DFT results

compound; space group; theory; result
BaSr2Ca10; Fmmm; r²SCAN; "electrons per atom (filled shells, Ba 5p) 6.0; band centre from the Fermi level (filled shells, Ba 5p) -14.92 eV"
La2CS; R-3m; r²SCAN; "electrons per atom (filled shells, La 5d) 1.8; electrons per atom (filled shells, La 4f) 0.2; band centre from the Fermi level (filled shells, La 4f) -1.31 eV; electrons per atom (filled shells, C 2p) 3.3; band centre from the Fermi level (filled shells, C 2p) -0.59 eV; electrons per atom (filled shells, S 3p) 4.7"